First-principles data

We ran PBEsol on HSE06 geometries on a W_Hf-V_O pair in ordered Hf0.5Zr0.5O2 [No. 7] (polar orthorhombic phase, Hf and Zr in alternate (001) planes, charge +3, spin 1/2, on the O site with 2 Hf and 2 Zr at a mean 2.19 Å, about C1 symmetry, nucleus: Zr with 7 O at 2.03 to 2.32 Å, 3.4 Å from the atom with the most spin) (remark: hardly checked against measurements for such a metal; the isotropic part is numerically unsure by about 3 MHz; the isotropic part lacks core polarization) and found that its isotropic ⁹¹Zr hyperfine coupling a is -29.4 MHz.
When a Ba_Zr center in baddeleyite (ZrO2) (charge -1, spin 1/2, about C1 symmetry, nucleus: Zr with 7 O at 2.05 to 2.23 Å, 2.19 Å from the atom with the most spin) is calculated with PBEsol on HSE06 geometries (remark: this charge is never the stable one; the isotropic part is numerically unsure by about 3 MHz; the isotropic part lacks core polarization), the isotropic ⁹¹Zr hyperfine coupling a is 5.21 MHz.